Simulation summary

crystal & symmetry & case & theory & remark & result & experiment \\
\hline
C15 YIr2 & Fd-3m & - & MS2 & - & D(E) averaged from about 0.4 eV below to about 0.4 eV above EF 0.770 states/eV per atom & - \\
Nb2SC MAX phase (11-20) surface & - & 6.5 Å thick & DFT (PBEsol) & - & nearest-neighbor distance averaged over all atoms 2.225 Å; separation of the film's two opposite outermost atomic planes 5.443 Å; minimum distance between any two atoms 2.106 Å & - \\
vacancy-ordered double perovskite dipotassium hexabromoplatinate & - & - & HSE06@PBE & - & calculated lowest direct band-gap energy E_dir 2.149 eV & - \\
rock-salt columbium carbide & Fm-3m, No. 225 & substitutional O on the C site, 1 out of 16 & DFT (PBEsol) & - & substitution energy -3.11 eV & - \\
rutile germanium(IV) oxide & - & substitutional N on the O site, 1 out of 16 & HSE06@PBE & - & calculated HOMO-LUMO gap 2.749 eV; total spin magnetic moment of the cell 1 Bohr magnetons; largest local spin magnetic moment μ_spin 0.301 Bohr magnetons & - \\
CoNiSi4 (101) surface & P4/mmm, No. 123 & 12.3 Å thick & PET-MAD-S 1.6 (machine-learned potential) & - & specific surface energy 1.46 J m⁻² & - \\
rock-salt strontium monoselenide & Fm-3m, No. 225 & - & DFT (PBE) & - & bulk elastic modulus 41 GPa & bulk modulus 46.7 GPa (298 K, isothermal) \\
HgZn2SeTe2 & P3m1, No. 156 & - & Stillinger-Weber (force field) & - & second-order elastic constant C44 19.31 GPa; Poisson's ratio (Voigt–Reuss–Hill average) 0.340; vL (polycrystal) 3.484 km/s; shear sound speed (polycrystalline) 1.715 km/s; Debye temperature from elastic wave velocities 188.9 K & - \\
SnSeS (110) surface & Imma, No. 74 & 10.6 Å thick & DFT (PBEsol) & - & specific surface energy 0.34 J m⁻² & - \\
Se7S & I4/mmm & - & DFT (PBE) & - & V/N 22.0 Å3/atom & - \\
FeNi3B2 (110) surface & Fmm2, No. 42 & 3.6 Å thick & DFT (LDA) & not the ground state & electron work function 4.75 eV & - \\
GaAlP2 (11-20) surface & P3m1, No. 156 & 3.8 Å thick & PBE+D3(BJ) & - & electron affinity χ 3.79 eV & - \\